Simulation summary

Al4InPSb4(100) (I-4), 9.6 Å thick / WC (remark: doubtful: it includes the strain energy of another functional's geometry) / surface energy σ: 0.9 J m⁻²